Computed values

When Rb2MoH4Br2 (I4/mmm, no. 139) is calculated with BEEF-vdW, the density of states within about 0.2 eV of the Fermi level is 0.619 states/eV per atom, the spin polarisation near the Fermi level is 99.59 % and the largest spin moment on one atom is 1.811 μB.
When La3As2S (P-3m1) is calculated with MACE-MPA-0 (machine-learned potential), the lowest optical phonon at the zone centre (negative if imaginary) is 74.87 cm⁻¹.
We ran HSE06 on SrGe4Se5 (Immm, no. 71) and found that its calculated smallest direct gap is 1.031 eV.
When AuC2N3 (Cmcm, no. 63) (-1.2% biaxial strain in the (001) plane) is calculated with HSE06+D3 (remark: without LO-TO splitting), the highest zone-center phonon is 2525 cm-1.
When CaPtPb2O6 (Cmmm, no. 65) (at 7.5 GPa) is calculated with PBEsol, the density of states within about 0.2 eV of the Fermi level is 0.203 states/eV per atom.
When Cs2PoI6 (I4/m) (+3% biaxial strain in the (001) plane) is calculated with r2SCAN, the lattice constant a is 8.727 Å, the lattice constant c is 11.64 Å, the density is 4.633 g/cm³, the mean distance to the nearest neighbour is 3.287 Å, the shortest distance from Po to its first shell of neighbours is 3.006 Å and the longest distance from Po to its first shell of neighbours is 3.020 Å.
When ZrAuCu4 (F-43m, no. 216) (+1.6% biaxial strain in the (111) plane, other dimensions held) is calculated with EAM (force field), the lowest optical phonon at the zone centre (negative if imaginary) is 67.47 cm⁻¹.
We ran PET-OMAD-S (machine-learned potential) on Mg3Y6Al2In (Immm, no. 71) (+4.5% shear strain between [010] and [001]) (remark: without LO-TO splitting) and found that its highest zone-center phonon is 251 cm-1.